Computed values

With r²SCAN+rVV10, we obtain for a S2Se7(110) slab [#5] a surface energy of 0.17 J/m².